First-principles data

| formula | symmetry | method | lowest optical-branch frequency at the BZ center (negative for an imaginary mode) [1/cm] |
|---|---|---|---|
| Mg2PtAl | P6_3/mmc | DFT (PBEsol) | 72.92 |